Simulation summary

We ran r2SCAN on MgNi [#194] and found that its lattice constant a is 4.994 Å and its lattice constant c is 7.922 Å. When V_O^0 (next to 1 Nb and 1 Ti) in Ba3NbTi2O9 [#164] (30-atom cell, chemical potentials of the pure elements) is calculated with MS1 (remark: doubtful: it includes the strain energy of another functional's geometry), the formation energy is 6.40 eV. We ran HSE06 on Sb_Sn (site 2 of 2) in SnGeO4 [#47] (1-in-6 replacement) (remark: doubtful: it includes the strain energy of another functional's geometry) and found that its substitution energy is 2.05 eV. When the (010) Zr2Ta2MoC5 surface [#44] (thickness t = 9.0 Å) is calculated with vdW-DF3-opt1 (remark: doubtful: it includes the strain energy of another functional's geometry), the surface energy is 1.76 J/m2. When S substituting for As in In4N2AsSb [Pmm2] (1 in 4) is calculated with HSE06 (remark: doubtful: it includes the strain energy of another functional's geometry), the substitution energy is -0.99 eV. When Ta_Nb^0 (site 1 of 2) in Ta2Nb2TiC5 [#160] (40 atoms/cell) is calculated with r2SCAN, the density of states within about 0.4 eV of the Fermi level is 0.313 states/eV per atom. We ran HSE06 on AuAlS2 [C2/c] and found that its formation energy is -0.80 eV/atom. We ran r2SCAN on the (110) Pt5Ag surface [#123] (thickness t = 5.9 Å) and found that its work function is 5.43 eV. When S_Sn in antiperovskite Ca3SnO [#221] (1-in-7 replacement) is calculated with LAK (remark: doubtful: it includes the strain energy of another functional's geometry), the substitution energy is 0.15 eV. We ran HSE06 on a (010)-oriented film of KLi2Sb (thickness: approx. 14 Å, indexing: ordered cell, substitution: Na for outermost Li) and found that its computed band gap is 0.89 eV. When CaAlSi [#109] is calculated with r2SCAN, the lattice constant a is 4.241 Å and the lattice constant c is 14.67 Å. When the (100) surface of Tl2PdHgCl6 [C2/m] (10.3 Å film) is calculated with r2SCAN, the surface energy is 0.12 J/m2.